{"compound": "ScHfCN", "space_group": "P4/nmm", "system": "(001) surface", "method": "r2SCAN meta-GGA", "work function [eV]": 3.07}
{"compound": "FeRhAl2(100)", "space_group": "I4/mmm", "method": "r2SCAN meta-GGA", "work function [eV]": 4.83}
{"compound": "ThAuH", "space_group": "Cmcm", "system": "(011) surface", "method": "r2SCAN meta-GGA", "work function [eV]": 3.08}
{"compound": "W3Al2Si4", "space_group": "C2", "system": "(001) surface", "method": "r2SCAN meta-GGA", "work function [eV]": 4.32}